Computed values

Compound, Symmetry, Case, Functional, Result
Hg2GeSe4, I-4, holes, HSE06 with spin–orbit coupling, Seebeck coefficient α for a doping density of 1e+18/cm³ at 900 K 683 μV/K; Seebeck coefficient α for a doping density of 1e+19/cm³ at 900 K 490 μV/K; Seebeck coefficient α for a doping density of 1e+20/cm³ at 900 K 300 μV/K; Seebeck coefficient α for a doping density of 1e+21/cm³ at 900 K 147 μV/K
BaZn2Sb2, Pnma, holes, HSE06 with spin–orbit coupling, Seebeck coefficient α for a doping density of 1e+18/cm³ at 900 K -55 μV/K; Seebeck coefficient α for a doping density of 1e+19/cm³ at 900 K -27 μV/K; Seebeck coefficient α for a doping density of 1e+20/cm³ at 900 K 124 μV/K